Simulation summary

Q: What does transition-state theory on RPBE with PBEsol's prefactor give for a single adatom of Ir at a step of type A (square microfacet) on Hf(0001) (remark: the same calculation in r2SCAN+rVV10 missed its lab check on barriers; the slab's magnetism may be an artefact)?
A: The rate per path of hopping on the terrace (25 °C) is 170000 s⁻¹, the rate per path of hopping on the terrace (100 °C) is 4.8e+06 s⁻¹, the rate per path of hopping on the terrace (250 °C) is 2.2e+08 s⁻¹ and the rate per path of hopping on the terrace (400 °C) is 1.8e+09 s⁻¹.

Q: What does transition-state theory on PBEsol give for a single Ta adatom at a B step (with a triangular microfacet) of Ru(0001) (remark: the same calculation in r2SCAN+rVV10 missed its lab check on barriers)?
A: The rate per path of hopping on the terrace (25 °C) is 4200 s⁻¹, the rate per path of hopping on the terrace (100 °C) is 240000 s⁻¹, the rate per path of hopping on the terrace (250 °C) is 2.3e+07 s⁻¹ and the rate per path of hopping on the terrace (400 °C) is 3e+08 s⁻¹.

Task: estimate the transition-state theory on PBEsol with r2SCAN+rVV10's prefactor result for a single Al adatom at a B step (with a triangular microfacet), with Cu in every second site of its edge, of Al(111) (remark: the same calculation in r2SCAN+rVV10 missed its lab check on barriers; the added element's arrangement is assumed; only a scale, as the barrier is under 3 kT).
Answer: rate per path of hopping on the terrace (400 °C) 2.3e+11 s⁻¹

Q: What does transition-state theory on PBEsol with r2SCAN+rVV10's prefactor give for a single Zn adatom at an A step (with a square microfacet) of Au(111) (remark: the same calculation in r2SCAN+rVV10 missed its lab check on barriers)?
A: The rate per path of hopping on the terrace (25 °C) is 1.9e+10 s⁻¹ and the rate per path of hopping on the terrace (100 °C) is 4.7e+10 s⁻¹.

Q: What does transition-state theory on RPBE with PBEsol's prefactor give for a single adatom of Ti at a step of type A (square microfacet) on Pd(111) (remark: the same calculation in r2SCAN+rVV10 missed its lab check on barriers; the adatom is metastable, as it's lower once it enters or rearranges the surface; the program warned about an electronic state; the slab's magnetism may be an artefact; only a scale, as the barrier is under 3 kT)?
A: The rate per path of hopping on the terrace (25 °C) is 2.6e+11 s⁻¹, the rate per path of hopping on the terrace (100 °C) is 4.5e+11 s⁻¹, the rate per path of hopping on the terrace (250 °C) is 8.5e+11 s⁻¹ and the rate per path of hopping on the terrace (400 °C) is 1.2e+12 s⁻¹.

Q: What does transition-state theory on PBEsol with r2SCAN+rVV10's prefactor give for a single adatom of Zn at a step of type A (square microfacet) on Ag(111) (remark: the same calculation in r2SCAN+rVV10 missed its lab check on barriers; only a scale, as the barrier is under 3 kT)?
A: The rate per path of hopping on the terrace (25 °C) is 8.3e+10 s⁻¹, the rate per path of hopping on the terrace (100 °C) is 1.5e+11 s⁻¹, the rate per path of hopping on the terrace (250 °C) is 2.9e+11 s⁻¹ and the rate per path of hopping on the terrace (400 °C) is 4.2e+11 s⁻¹.